Within DFT-r2SCAN, an O atom (bonded to 2 In and 1 Ga; 2.96 Å from the defect) at an O vacancy holding two H (charge 0; as two H on metals; the missing O was bonded to 2 In and 1 Zn; nearest metals In at 2.0 Å, In at 2.1 Å, Zn at 2.2 Å, Ga at 2.9 Å and Zn at 3.3 Å) in InGaZnO₄ (amorphous, quench rate = 3 K/ps) (remark: not checked against measurements; a learned potential made the glass; with the core hole its sign may differ) is found to have an initial-state O 1s binding-energy shift (relative to its element's mean in the defect-free film) of 0.14 eV and an initial-state O 1s binding-energy shift (relative to the same atom without the defect) of 0.34 eV.